| Compound | Space group | Case | Functional | Ionisation energy [eV] |
|---|---|---|---|---|
| tetragonal sodium zinc arsenate | #82 | (100) surface plane, film thickness 7.7 Å | PBEsol | 7.1 |